First-principles data

rev-vdW-DF2 predicts that Zr4Ta (P-1) has a computed band gap Eg of 0.00 eV. DFT (LDA) predicts that WGe (P213) (uniaxial strain ∥ [111]: -4.5%) has a computed band gap Eg of 0.00 eV. DFT-PBEsol gives Cu3Au-type Pt3Sn ((111) biaxial strain, ε = -0.5%) a computed band gap Eg of 0.00 eV. DFT-HSE06 gives rhombohedral LaGaO3 (uniaxial strain ∥ [1-100]: +3.6%) a computed band gap Eg of 5.21 eV. In the lab, unstrained LaGaO3 (orthorhombic perovskite, Pnma) shows a band gap of 4.4 eV.